Simulation summary

When the reaction BH3(g) → BH2* + H* (dissociative adsorption; BH2 goes to the Sn atom and H to the Si atom) at the two atoms of one dimer (bare Si and bare Sn) on clean Si(001)-2×1 (2.36 nm² cell) is calculated with r2SCAN+rVV10, the R(B-Sn) in the transition-state geometry, new bond is 2.26 Å, the R(H-Si) in the transition-state geometry, new bond is 1.52 Å, the TS bond length of the B–H bond that is cleaved is 1.93 Å and the lower bound on the size of the imaginary frequency along the reaction coordinate at the TS is 457 cm-1.